Computed values

Formula  Symmetry  Theory  Bulk modulus K [GPa]
Fr2AsOCl5  #107  PBEsol  11